[HSEsol] WMoZrO₈ (Cm) (remark: doubtful: it includes the strain energy of another functional's geometry): formation energy referenced to the C2/m phases of ZrMo₂O₈ and ZrW₂O₈ = 2.536 meV per atom
[DFT-r2SCAN] Ta2MoGe2Si4 (C2), (001) surface, 13.2 Å film: electron work function = 4.15 eV